Simulation summary

vertical MgAl₂Se₄/PbI₂ heterostructure of monolayers / HSE06 with r2SCAN's spin-orbit shift / calculated lower sheet's gap: 2.54 eV / calculated upper sheet's gap: 2.10 eV
vertical CdCl₂/SnS₂ heterostructure of monolayers / HSE06 with r2SCAN's spin-orbit shift / calculated lower sheet's gap: 2.46 eV / calculated upper sheet's gap: 5.39 eV
vertical PtTe₂/WTe₂ heterostructure of monolayers / HSE06 with r2SCAN's spin-orbit shift / calculated lower sheet's gap: 1.14 eV / calculated upper sheet's gap: 0.646 eV
vertical WSTe/WSe₂ heterostructure of monolayers / HSE06 with r2SCAN's spin-orbit shift / calculated lower sheet's gap: 1.72 eV / calculated upper sheet's gap: 1.65 eV
Mo0.75W0.25Te2 on PtSeS / HSE06 with r2SCAN's spin-orbit shift / calculated lower sheet's gap: 2.11 eV / calculated upper sheet's gap: 1.33 eV
GeS on BiOI / HSE06 with r2SCAN's spin-orbit shift / calculated lower sheet's gap: 2.01 eV / calculated upper sheet's gap: 2.38 eV
vertical PtTeSe/Sb₂Te₂Se heterostructure of monolayers / HSE06 with r2SCAN's spin-orbit shift / calculated lower sheet's gap: 0.762 eV / calculated upper sheet's gap: 1.13 eV
CF on WSi2N4 / HSE06 with r2SCAN's spin-orbit shift / calculated lower sheet's gap: 2.73 eV / calculated upper sheet's gap: 4.91 eV
YOI on HfS2 / HSE06 with r2SCAN's spin-orbit shift / calculated lower sheet's gap: 2.01 eV / calculated upper sheet's gap: 4.44 eV
LaOI on Bi2Se3 / HSE06 with r2SCAN's spin-orbit shift / calculated lower sheet's gap: 0.915 eV / calculated upper sheet's gap: 4.50 eV
vertical MoTeSe/MoSSe heterostructure of monolayers / HSE06 with r2SCAN's spin-orbit shift / calculated lower sheet's gap: 1.94 eV / calculated upper sheet's gap: 1.59 eV
PtO2 on Sb2Te3 / HSE06 with r2SCAN's spin-orbit shift / calculated lower sheet's gap: 0.718 eV / calculated upper sheet's gap: 3.43 eV
vertical antimonene/HgI₂ heterostructure of monolayers / HSE06 with r2SCAN's spin-orbit shift / calculated lower sheet's gap: 2.56 eV / calculated upper sheet's gap: 1.47 eV
vertical HfSe₂/WTe₂ heterostructure of monolayers / HSE06 with r2SCAN's spin-orbit shift (remark: unreliable, as it has next to no gap) / calculated lower sheet's gap: 1.14 eV / calculated upper sheet's gap: 1.13 eV
vertical SnO/antimonene heterostructure of monolayers / HSE06 with r2SCAN's spin-orbit shift / calculated lower sheet's gap: 1.47 eV / calculated upper sheet's gap: 3.96 eV
HfS2 on ZrSSe / HSE06 with r2SCAN's spin-orbit shift / calculated lower sheet's gap: 1.38 eV / calculated upper sheet's gap: 2.01 eV
ZrS3 on PtTeSe / HSE06 with r2SCAN's spin-orbit shift / calculated lower sheet's gap: 1.13 eV / calculated upper sheet's gap: 2.01 eV
CF on SnS2 / HSE06 with r2SCAN's spin-orbit shift / calculated lower sheet's gap: 2.46 eV / calculated upper sheet's gap: 4.91 eV
CH on WTe2 / HSE06 with r2SCAN's spin-orbit shift / calculated lower sheet's gap: 1.14 eV / calculated upper sheet's gap: 4.32 eV
vertical BiI₃/MoSe₂ heterostructure of monolayers / HSE06 with r2SCAN's spin-orbit shift / calculated lower sheet's gap: 1.79 eV / calculated upper sheet's gap: 2.16 eV
vertical WS₂/SnS₂ heterostructure of monolayers / HSE06 with r2SCAN's spin-orbit shift / calculated lower sheet's gap: 2.46 eV / calculated upper sheet's gap: 2.04 eV
MgI2 on ZrSeS / HSE06 with r2SCAN's spin-orbit shift / calculated lower sheet's gap: 1.38 eV / calculated upper sheet's gap: 4.25 eV
vertical ZrNI/MoₓW₁₋ₓSe₂ (x = 0.25) heterostructure of monolayers / HSE06 with r2SCAN's spin-orbit shift / calculated lower sheet's gap: 1.74 eV / calculated upper sheet's gap: 1.17 eV
MoTe2 on MoSi2N4 / HSE06 with r2SCAN's spin-orbit shift / calculated lower sheet's gap: 2.40 eV / calculated upper sheet's gap: 1.37 eV